compound  case  method  remark  high-frequency relative permittivity ε_∞ perpendicular to c  extraordinary component of the high-frequency dielectric tensor, E ∥ c
(B, Lu)-codoped w-AlN with B on 16.7% and Lu on 16.7% of cation sites  0 GPa, Al32B8Lu8N48 quasirandom supercell, single configuration  GGA-PBEsol  the same calculation in r2SCAN+rVV10 missed its lab check  5.33  5.48
hafnium-doped wurtzite GaN (12.5% of the cation sites) with 4.17% compensating cation vacancies  0 GPa, Ga40Hf6N48 quasirandom supercell, single configuration  GGA-PBEsol  the same calculation in r2SCAN+rVV10 missed its lab check  6.07  6.28
wz-AlN with a cation-site Lu concentration of 33.3%  (0001) film, equibiaxial strain +2%, one SQS realization, cell contents Al32Lu16N48  LDA  the same calculation in r2SCAN+rVV10 missed its lab check  5.46  5.72
(Ca, Ti)-codoped w-AlN with Ca on 16.7% and Ti on 16.7% of cation sites  (0001) film, equibiaxial strain +1%, one SQS realization, cell contents Al32Ca8Ti8N48  LDA  the same calculation in r2SCAN+rVV10 missed its lab check  5.64  5.89
wurtzite AlN with Hf on 8.33% of the cation sites and C on 8.33% of the anion sites  stress-free, one quasi-random Al44Hf4C4N44 cell  r2SCAN+rVV10  this method missed its lab check  4.67  5.02
silicon-doped wurtzite Al0.75Sc0.25N (12.5% of the cation sites) with 4.17% compensating cation vacancies  0 GPa, Al28Sc12Si6N48 quasirandom supercell, single configuration  r2SCAN+rVV10  this method missed its lab check  4.85  5.02
wurtzite AlN with Ca on 8.33% of the cation sites and Hf on 8.33% of the cation sites  (0001) film at +3% biaxial strain, one quasi-random Al40Ca4Hf4N48 cell  LDA  the same calculation in r2SCAN+rVV10 missed its lab check  5.01  5.28
wz-ZnO with a cation-site Mg concentration of 4.17%  0 GPa, Zn46Mg2O48 quasirandom supercell, single configuration  LDA  the same calculation in r2SCAN+rVV10 missed its lab check  4.87  4.93